crystal & symmetry & system & method & remark & result \\
\hline
In-Ga-Zn oxide (amorphous, 3:2:1 metal atomic ratio) & - & In atom (neighbours O at 2.14, 2.14, 2.22, 2.22 and 2.53 Å; H at 1.91 Å; nearest metal Ga at 3.00 Å; 1.91 Å from the defect) at an O vacancy holding two H (charge 0; as two H on metals; the missing O was bonded to 2 In and 1 Ga; nearest metals Ga at 2.0 Å, In at 2.0 Å, In at 2.2 Å, Ga at 3.2 Å and Ga at 3.4 Å) & LAK ΔSCF on r²SCAN geometries & not checked against measurements; a learned potential made the glass & core-electron binding energy shift ΔCEBE of In 3d from the In mean in the defect-free film 0.18 eV \\
non-crystalline In-Zn oxide of metal composition In:Zn = 1:2 & - & metal atom (of those within 4 Å) whose 1s level changes most at interstitial H (charge +1) & HSE06 ΔSCF on r²SCAN geometries & not checked against measurements; a learned potential made the glass; without the cell's charged background, about 0.2 eV higher per unit of positive charge; some sites include a lasting rearrangement of the glass & In 3d ⟨ΔE$_b$⟩ over 6 In sites (zero at the mean In binding energy of the film without defects) 0.21 eV; lowest In 3d binding energy shift among 6 In sites with respect to the In average in the defect-free film -0.02 eV; In 3d chemical shift with respect to the average In 3d binding energy in the defect-free film, highest of 6 sites where that atom is indium 0.48 eV \\
Al$_2$O$_3$/cation-terminated In$_{0.5}$Ga$_{0.5}$As(001) & - & In atom (bonded to 2 O at 2.14 to 2.21 Å and 2 As at 2.57 to 2.61 Å; 3.1 Å from the defect's centre; 0.6 Å into the In0.5Ga0.5As from the interface) at an O vacancy (charge 0; at the interface) in a stack & HSE06 ΔSCF & atoms' shifts narrowly missed their lab check; one small model of the interface; the alloy is an ordered stand-in; includes a wider rearrangement of the stack; its carriers may lie in a trap of the stack's own; atoms move off their sites & In 3d binding energy shift referenced to the average in the interior of defect-free In$_{0.5}$Ga$_{0.5}$As 0.54 eV \\
In$_2$O$_3$ with an amorphous structure & - & In atom (neighbours O at 2.12, 2.23, 2.24, 2.25, 2.45 and 2.52 Å; H at 1.91 Å; nearest metal In at 3.22 Å; 1.91 Å from the defect) at interstitial H (charge -1; as H on metal; nearest metals In at 1.9 Å, In at 2.0 Å, In at 2.8 Å, In at 3.3 Å and In at 3.6 Å) & LAK ΔSCF on r²SCAN geometries & not checked against measurements; a learned potential made the glass; usually not the lowest form at this charge; without the cell's charged background, about 0.2 eV higher per unit of positive charge & core-electron binding energy shift ΔCEBE of In 3d from the In mean in the defect-free film -0.17 eV \\
amorphous Al2O3 on amorphous InGaZn4O7 & - & In atom (bonded to 6 O at 2.04 to 2.25 Å; 2.6 Å from the defect's centre; 2.0 Å into the amorphous InGaZn4O7 from the interface) at interstitial H (charge +1; 2.1 Å into the amorphous InGaZn4O7 from the interface) in a stack & PBEsol ΔSCF on HSE06 geometries & atoms' shifts narrowly missed their lab check; one small model of the interface & defect-induced shift in the In 3d binding energy of the same atom 0.42 eV; contribution of initial-state effects to the indium 3d XPS shift compared with the same atom without the defect 0.41 eV; final-state relaxation contribution to the In 3d BE shift vs. the same atom with no defect 0.01 eV \\
amorphous HfO$_2$ film on amorphous InGa$_3$Zn$_2$O$_8$ & - & In atom (bonded to 4 O at 2.02 to 2.10 Å; 3.0 Å from the defect's centre; 5.4 Å into the amorphous InGa3Zn2O8 from the interface) at an O vacancy with added 2 H (charge +2; 5.9 Å into the amorphous InGa3Zn2O8 from the interface) in a stack & r²SCAN ΔSCF on HSE06 geometries & atoms' shifts narrowly missed their lab check; one small model of the interface; includes a wider rearrangement of the stack; atoms move off their sites; the passivant doesn't stay bonded at the defect & defect-induced shift in the In 3d binding energy of the same atom 0.28 eV \\
In-Ga-Zn oxide (amorphous, 10:1:1 metal atomic ratio) & - & In atom (neighbours O at 2.09, 2.11, 2.19, 2.25, 2.26 and 2.37 Å; nearest metal Zn at 3.05 Å; 3.0 Å from the defect) at interstitial H (charge +1; as a hydroxyl; nearest metals Zn at 2.5 Å, In at 2.8 Å, In at 2.9 Å, In at 2.9 Å and In at 3.0 Å) & LAK ΔSCF on r²SCAN geometries & not checked against measurements; a learned potential made the glass; without the cell's charged background, about 0.2 eV higher per unit of positive charge & core-electron binding energy shift ΔCEBE of In 3d from the In mean in the defect-free film -0.04 eV \\
zinc-blende CdTe & F$\bar{4}$3m & vacancy-In pair (Va$_{\mathrm{Te}}$–In$_{\mathrm{Cd}}$), charge +1, atom: In with 3 Te at 3.11 Å, part of the defect & r²SCAN ΔSCF & such values missed their lab check, which had only other elements & In 3d XPS chemical shift vs. In on the Cd site (q = +1) -0.74 eV; initial-state term of ΔE$_B$(In 3d) (reference: In on the Cd site, defect charge +1) -1.03 eV; final-state contribution to the In 3d core-level shift relative to In on the Cd site in charge state +1 0.29 eV \\
amorphous Al$_2$O$_3$ film on amorphous InGaZnO$_4$ & - & In atom (bonded to 5 O at 2.08 to 2.44 Å; 2.4 Å from the defect's centre; 6.0 Å into the amorphous InGaZnO4 from the other interface) at an O vacancy with added F (charge +1; 6.0 Å into the amorphous InGaZnO4 from the interface) in a stack & PBEsol ΔSCF on HSE06 geometries & atoms' shifts narrowly missed their lab check; one small model of the interface; includes a wider rearrangement of the stack & defect-induced shift in the In 3d binding energy of the same atom 0.25 eV; contribution of initial-state effects to the indium 3d XPS shift compared with the same atom without the defect 0.23 eV; final-state relaxation contribution to the In 3d BE shift vs. the same atom with no defect 0.02 eV \\
In-Ga-Zn oxide (amorphous, 2:1:2 metal atomic ratio) & - & In atom (neighbours O at 2.11, 2.14, 2.25, 2.30 and 2.47 Å; H at 1.84 Å; nearest metal In at 3.15 Å; 1.84 Å from the defect) at an O vacancy with one H 2.1 Å away (charge -1; as H on metal; the missing O was bonded to 3 In and 1 Zn; the metals nearest to the vacant site are Zn at 1.7 Å, In at 1.7 Å, In at 2.1 Å, In at 2.6 Å and Zn at 3.6 Å) & LAK ΔSCF on r²SCAN geometries & not checked against measurements; a learned potential made the glass; it may ionize in a larger cell; metals trap two of the electrons, and in HSE06 such forms are almost never as stable as charge +1; without the cell's charged background, about 0.2 eV higher per unit of positive charge & core-electron binding energy shift ΔCEBE of In 3d from the In mean in the defect-free film -0.27 eV \\
amorphous HfO2 on amorphous InGaZnO4 & - & In atom (bonded to 4 O at 2.03 to 2.12 Å; 4.8 Å from the defect's centre; 5.6 Å into the amorphous InGaZnO4 from the other interface) at an O vacancy with added 2 H (charge +4; 5.5 Å into the amorphous InGaZnO4 from the interface) in a stack & HSE06 ΔSCF & atoms' shifts narrowly missed their lab check; one small model of the interface; includes a wider rearrangement of the stack; atoms move off their sites; the passivant doesn't stay bonded at the defect & In 3d CLS vs. mean BE inside defect-free a-InGaZnO$_4$ 1.07 eV \\
non-crystalline In-Ga oxide of metal composition In:Ga = 3:1 & - & In atom (with a share of the trapped electrons; neighbours O at 2.13, 2.18, 2.21 and 2.23 Å; nearest metal In at 2.81 Å; 3.61 Å from the defect) at an O vacancy holding one H (charge -1; as H on metal; the missing O was bonded to 4 In; nearest metals In at 2.0 Å, In at 2.3 Å, In at 2.3 Å, In at 2.3 Å and In at 3.6 Å) & r²SCAN ΔSCF & not checked against measurements; a learned potential made the glass; it may ionize in a larger cell; metals trap two of the electrons, and in HSE06 such forms are almost never as stable as charge +1; without the cell's charged background, about 0.2 eV higher per unit of positive charge & core-electron binding energy shift ΔCEBE of In 3d from the In mean in the defect-free film -0.59 eV \\
non-crystalline In-Ga oxide of metal composition In:Ga = 2:1 & - & In atom (with a share of the trapped electrons; neighbours O at 2.11, 2.16, 2.31 and 2.48 Å; nearest metal Ga at 2.65 Å; 1.61 Å from the defect) at an O vacancy holding one H (charge -1; as H on metal; the missing O was bonded to 2 In and 1 Ga; nearest metals In at 1.6 Å, Ga at 1.8 Å, In at 2.2 Å, In at 3.5 Å and In at 3.5 Å) & HSE06 ΔSCF on r²SCAN geometries & not checked against measurements; a learned potential made the glass; it may ionize in a larger cell; metals trap two of the electrons, and in HSE06 such forms are almost never as stable as charge +1; without the cell's charged background, about 0.2 eV higher per unit of positive charge & core-electron binding energy shift ΔCEBE of In 3d from the In mean in the defect-free film -0.51 eV \\
amorphous In-Ga oxide (In:Ga = 1:1) & - & In atom (with a share of the trapped electrons; neighbours O at 2.12, 2.14, 2.16, 2.18 and 2.20 Å; nearest metal Ga at 3.04 Å; 2.37 Å from the defect) at an O vacancy (charge 0; the missing O was bonded to 3 In and 1 Ga; nearest metals In at 1.7 Å, In at 2.0 Å, In at 2.4 Å, Ga at 2.4 Å and Ga at 3.4 Å) & LAK ΔSCF on r²SCAN geometries & not checked against measurements; a learned potential made the glass & core-electron binding energy shift ΔCEBE of In 3d from the In mean in the defect-free film -0.30 eV \\
zinc-blende ZnSe & F-43m & In on Zn's site next to N on Se's site, charge 0, atom: In with 1 N at 2.12 Å and 3 Se at 2.64 to 2.65 Å, part of the defect & PBEsol ΔSCF on r²SCAN geometries & such values missed their lab check, which had only other elements & In 3d XPS chemical shift vs. In on the Zn site (q = +1) -0.54 eV \\
amorphous SiO$_2$ film on amorphous InGaZnO$_4$ & - & In atom (bonded to 4 O at 1.98 to 2.32 Å; 2.9 Å from the defect's centre; 1.6 Å into the amorphous SiO2 from the interface) at an O vacancy with added N (charge +5; 0.5 Å into the amorphous InGaZnO4 from the interface) in a stack & HSE06 ΔSCF & atoms' shifts narrowly missed their lab check; one small model of the interface; includes a wider rearrangement of the stack; an unsure alignment; atoms move off their sites; the passivant doesn't stay bonded at the defect; includes this model's interface dipole & In 3d CLS vs. mean BE inside defect-free a-InGaZnO$_4$ 2.17 eV \\
amorphous In-Ga-Zn oxide (In:Ga:Zn = 1:4:1) & - & In atom (with a share of the trapped electrons; neighbours O at 2.11, 2.30, 2.44 and 2.55 Å; nearest metal Ga at 2.75 Å; 3.47 Å from the defect) at interstitial H (charge -1; as a hydroxyl; nearest metals Ga at 2.5 Å, Zn at 2.7 Å, In at 2.7 Å, Ga at 3.0 Å and In at 3.0 Å) & r²SCAN ΔSCF & not checked against measurements; a learned potential made the glass; it may ionize in a larger cell; metals trap two of the electrons, and in HSE06 such forms are almost never as stable as charge +1; includes a lasting rearrangement of the glass; without the cell's charged background, about 0.2 eV higher per unit of positive charge & core-electron binding energy shift ΔCEBE of In 3d from the In mean in the defect-free film -0.72 eV \\
CuAu-type In$_{0.5}$Ga$_{0.5}$As & - & substitutional Cd impurity at the Ga site (Cd$_{\mathrm{Ga}}$), In and Ga in alternate (001) planes (the real alloy is mostly random), charge -1, atom: In with 4 As at 2.59 to 2.64 Å, 4.2 Å from the defect & PBEsol ΔSCF on r²SCAN geometries & such values missed their lab check, which had only other elements; one k-point can split like atoms by about 0.3 eV & In 3d core-level shift relative to the perfect crystal -0.24 eV \\
non-crystalline In-Ga oxide of metal composition In:Ga = 1:2 & - & In atom (neighbours O at 2.11, 2.17, 2.23, 2.27 and 2.35 Å; H at 1.85 Å; nearest metal Ga at 3.06 Å; 1.85 Å from the defect) at interstitial H (charge -1; as H on metal; nearest metals In at 1.8 Å, In at 2.0 Å, Ga at 2.7 Å, Ga at 2.9 Å and Ga at 3.0 Å) & LAK ΔSCF on r²SCAN geometries & not checked against measurements; a learned potential made the glass; usually not the lowest form at this charge; without the cell's charged background, about 0.2 eV higher per unit of positive charge & core-electron binding energy shift ΔCEBE of In 3d from the In mean in the defect-free film -0.33 eV \\
non-crystalline In-Zn oxide of metal composition In:Zn = 2:1 & - & In atom (with a share of the trapped electrons; neighbours O at 2.05, 2.08 and 2.14 Å; nearest metal In at 2.78 Å; 5.04 Å from the defect) at interstitial H (charge -1; as a hydroxyl; nearest metals Zn at 2.4 Å, In at 2.5 Å, Zn at 2.8 Å, Zn at 2.8 Å and Zn at 2.9 Å) & r²SCAN ΔSCF & not checked against measurements; a learned potential made the glass; it may ionize in a larger cell; metals trap two of the electrons, and in HSE06 such forms are almost never as stable as charge +1; includes a lasting rearrangement of the glass; without the cell's charged background, about 0.2 eV higher per unit of positive charge & core-electron binding energy shift ΔCEBE of In 3d from the In mean in the defect-free film -0.04 eV \\
amorphous Al$_2$O$_3$ film on amorphous In$_3$GaZn$_2$O$_8$ & - & In atom (bonded to 4 O at 1.98 to 2.20 Å; 3.3 Å from the defect's centre; 6.7 Å into the amorphous In3GaZn2O8 from the other interface) at an O vacancy (charge 0; 6.8 Å into the amorphous In3GaZn2O8 from the interface) in a stack & r²SCAN ΔSCF on HSE06 geometries & atoms' shifts narrowly missed their lab check; one small model of the interface; includes a wider rearrangement of the stack; atoms move off their sites & defect-induced shift in the In 3d binding energy of the same atom 0.00 eV \\
zinc-blende InP & - & In on the P site (In$_{\mathrm{P}}$), charge -2, atom: In with 4 In at 2.61 to 2.62 Å, part of the defect & r²SCAN ΔSCF & such values missed their lab check, which had only other elements; one k-point can split like atoms by about 0.3 eV & In 3d core-level shift relative to the perfect crystal -2.12 eV; initial-state term of ΔE$_B$(In 3d) (defective minus perfect crystal) -1.66 eV; final-state relaxation contribution to the In 3d BE shift from the perfect-lattice value -0.46 eV \\
In-Ga-Zn oxide (amorphous, 2:1:3 metal atomic ratio) & - & In atom (with a share of the trapped electrons; neighbours O at 2.16, 2.26, 2.33, 2.40 and 2.42 Å; nearest metal Zn at 2.77 Å; 3.04 Å from the defect) at interstitial H (charge -1; as a hydroxyl; nearest metals Zn at 2.2 Å, In at 2.4 Å, In at 2.6 Å, Zn at 2.7 Å and Zn at 2.8 Å) & HSE06 ΔSCF on r²SCAN geometries & not checked against measurements; a learned potential made the glass; it may ionize in a larger cell; metals trap two of the electrons, and in HSE06 such forms are almost never as stable as charge +1; without the cell's charged background, about 0.2 eV higher per unit of positive charge & core-electron binding energy shift ΔCEBE of In 3d from the In mean in the defect-free film -1.11 eV \\
In-Ga-Zn oxide (amorphous, 3:1:1 metal atomic ratio) & - & In atom (with a share of the trapped electrons; neighbours O at 2.17, 2.18 and 2.19 Å; nearest metal Zn at 3.01 Å; 1.89 Å from the defect) at an O vacancy with one H 2.7 Å away (charge -1; as H on metal; the missing O was bonded to 4 In; the metals nearest to the vacant site are In at 1.9 Å, In at 2.3 Å, In at 2.6 Å, In at 2.7 Å and In at 2.8 Å) & LAK ΔSCF on r²SCAN geometries & not checked against measurements; a learned potential made the glass; it may ionize in a larger cell; metals trap two of the electrons, and in HSE06 such forms are almost never as stable as charge +1; without the cell's charged background, about 0.2 eV higher per unit of positive charge & core-electron binding energy shift ΔCEBE of In 3d from the In mean in the defect-free film -0.61 eV \\